First-principles data

rev-vdW-DF2//r2SCAN+rVV10 gives the reaction Al* + 3 F* + 2 CH4(g) → Al vacancy + AlF(CH3)2(g) + 2 HF(g) at a top Al atom (originally bonded to 6 F) on α-AlF3(01-12) at its sixfold site (1.92 nm² cell) (remark: r2SCAN+rVV10 missed its lab check on which materials etch) an overall reaction energy per atom removed of 8.44 eV. HSE06-D3(BJ)//r2SCAN+rVV10 gives the reaction Al* + 3 F* + 3 Hdmae(g) → Al vacancy + Al(dmae)3(g) + 3 HF(g) (dmae = 2-dimethylaminoethoxide) at a top Al atom (originally bonded to 3 O and 3 F) on surface-fluorinated α-Al2O3(0001), 15.3 F nm⁻² (periodic surface cell, 1.37 nm² in area) (remark: r2SCAN+rVV10 missed its lab check on which materials etch) an overall reaction energy per atom removed of 4.40 eV.